Task: estimate the DFT (r2SCAN) result for the (100) surface of InAl4PSb4 [I-4] (14.4 Å film).
Answer: conduction band minimum below the vacuum level 4.5 eV

Q: What does DFT (PBEsol) give for the (11-20) surface of YSeF [#194] (7.9 Å film)?
A: The conduction band minimum below the vacuum level is 3.4 eV.

Task: estimate the MS0 result for the (11-20) surface of Na2Li2CaBi2 [#166] (12.3 Å film).
Answer: conduction band minimum below the vacuum level 3.1 eV

Q: What does HSEsol give for a 2D form of HfPt4S2Se8 [#8] (2 layers) (remark: doubtful)?
A: The conduction band minimum below the vacuum level is 4.7 eV.

Q: What does HSE03 give for the (110) surface of Na2Tl3Br5 [#12] (8.4 Å film)?
A: The conduction band minimum below the vacuum level is 2.3 eV.

Task: estimate the hybrid DFT (HSE06) result for the (010) surface of ordered Mg0.25Zn0.75S [#8] (7.7 Å film).
Answer: conduction band minimum below the vacuum level 3.0 eV

Task: estimate the DFT (r2SCAN) result for neutral antisite Cu on the S sublattice (next to 3 Cu and 1 Zr) in a sheet of Cu2ZrS3 (36-atom cell) (remark: doubtful).
Answer: conduction band minimum below the vacuum level 4.4 eV

Q: What does DFT (r2SCAN) give for the (11-20) surface of Mg2Cd3S4Se [#160] (4.1 Å film)?
A: The conduction band minimum below the vacuum level is 3.5 eV.

Q: What does hybrid DFT (HSE06) give for a (010) surface slab of Ba3Cu2O5 (about 8 Å thick (on the ordered crystal's own axes), with Pb for the outermost Ba) (remark: doubtful)?
A: The conduction band minimum below the vacuum level is 3.3 eV.

Task: estimate the rev-vdW-DF2 result for a 2D form of Pt3SeS5 [#8] (1 layer) (remark: doubtful).
Answer: conduction band minimum below the vacuum level 4.4 eV

Task: estimate the r2SCAN+rVV10 result for the (100) surface of NaCoF3 [#62] (11.2 Å film) (remark: not the ground state).
Answer: conduction band minimum below the vacuum level 3.7 eV

Q: What does DFT (r2SCAN) give for the (010) surface of CaBiO3 [P21/c] (6.0 Å film)?
A: The conduction band minimum below the vacuum level is 4.3 eV.

Q: What does HISS+SOC give for the (010) surface of SrLaAuSTe2 [Cmcm] (14.4 Å film)?
A: The conduction band minimum below the vacuum level is 2.7 eV.

Task: estimate the DFT (r2SCAN) result for the (001) surface of KHgSe [C2/m] (7.2 Å film).
Answer: conduction band minimum below the vacuum level 2.3 eV

Q: What does DFT (r2SCAN) give for the (100) surface of BiAlO3 [#62] (8.1 Å film)?
A: The conduction band minimum below the vacuum level is 2.9 eV.

Task: estimate the WC result for the (100) surface of Cs4RuO4 [I4/m] (17.0 Å film) (remark: not the ground state).
Answer: conduction band minimum below the vacuum level 0.4 eV

Q: What does PBEsol+D3 give for the (100) surface of CsO2Cl [Cmcm] (6.5 Å film)?
A: The conduction band minimum below the vacuum level is 1.6 eV.

Task: estimate the DFT (PBEsol) result for the (11-20) surface of LiN3 [#166] (9.7 Å film).
Answer: conduction band minimum below the vacuum level 2.4 eV

Q: What does HLE16 give for the (11-20) surface of RbGeVCl6 [P312] (9.8 Å film)?
A: The conduction band minimum below the vacuum level is 7.5 eV.

Task: estimate the MS0 result for a sheet of WMo2Se4Te2 (remark: doubtful).
Answer: conduction band minimum below the vacuum level 4.2 eV

Task: estimate the DFT (r2SCAN) result for the (100) surface of BaSe2S [#113] (14.1 Å film).
Answer: conduction band minimum below the vacuum level 4.0 eV

Task: estimate the DFT (r2SCAN) result for the (100) surface of ordered In0.5Ga0.5As [#115] (6.2 Å film).
Answer: conduction band minimum below the vacuum level 4.6 eV

Task: estimate the r2SCAN+rVV10 result for a 2D form of HgPH3 [#11] (2 layers).
Answer: conduction band minimum below the vacuum level 2.8 eV

Q: What does DFT (r2SCAN) give for the (11-20) surface of ZnInPS [#160] (8.0 Å film)?
A: The conduction band minimum below the vacuum level is 3.7 eV.

Q: What does DFT (PBEsol) give for the (010) surface of Li2PbGeS3Se [#8] (18.4 Å film)?
A: The conduction band minimum below the vacuum level is 3.2 eV.

Task: estimate the HISS result for the (11-20) surface of CsHgInCl6 [P312] (13.5 Å film).
Answer: conduction band minimum below the vacuum level 3.7 eV

Q: What does rSCAN give for the (10-10) surface of Al3AsSb2 [#186] (3.7 Å film)?
A: The conduction band minimum below the vacuum level is 3.6 eV.

Q: What does hybrid DFT (HSE06) give for the (110) surface of HfWO4 [I41md] (9.6 Å film)?
A: The conduction band minimum below the vacuum level is 4.4 eV.

Task: estimate the HSE12s result for the (101) surface of LaAuO [#129] (14.1 Å film).
Answer: conduction band minimum below the vacuum level 3.4 eV

Q: What does DFT-LDA give for a 2D form of ScTl5S4 [#12] (1 layer)?
A: The conduction band minimum below the vacuum level is 4.2 eV.

Q: What does DFT (r2SCAN) give for the (100) surface of Sr2ZrTiO6 [#87] (8.4 Å film)?
A: The conduction band minimum below the vacuum level is 2.9 eV.

Task: estimate the HLE16 result for a sheet of Bi2Te3.
Answer: conduction band minimum below the vacuum level 5.1 eV